When La6Al2Sn in Immm, orthorhombic is calculated with r²SCAN, the 5d-projected electron count per La site in the occupied bands is 2.1, the normalized first moment of the occupied La 5d projected density of states about E_F is -1.14 eV, the 4f-projected electron count per La site in the occupied bands is 0.1, the normalized first moment of the occupied La 4f projected density of states about E_F is -0.79 eV, the 3p-projected electron count per Al site in the occupied bands is 2.1 and the normalized first moment of the occupied Al 3p projected density of states about E_F is -1.21 eV. When ScNi5Al4 in P4/mmm is calculated with r²SCAN, the imaginary dielectric function ε_2 (interband only) at 0.5 eV is 40, the imaginary dielectric function ε_2 (interband only) at 0.75 eV is 38, the imaginary dielectric function ε_2 (interband only) at 1 eV is 21, the imaginary dielectric function ε_2 (interband only) at 1.25 eV is 12, the imaginary dielectric function ε_2 (interband only) at 1.5 eV is 9.1 and the imaginary dielectric function ε_2 (interband only) at 2 eV is 8.6. We ran r²SCAN on VCu2 in I4/mmm, tetragonal and found that its perceptual lightness L* is 77, its a* is 2, its CIELAB b* (+ yellow, − blue) is -1 and its CIELAB chroma is 3. When C8H6Cl2Cu2N4 in P2_1/c, monoclinic is calculated with r²SCAN+rVV10, the m_h* along b is 10 m_e, the m*_h,∥c is 13 m_e and the m_h* normal to the bc plane is 30 m_e.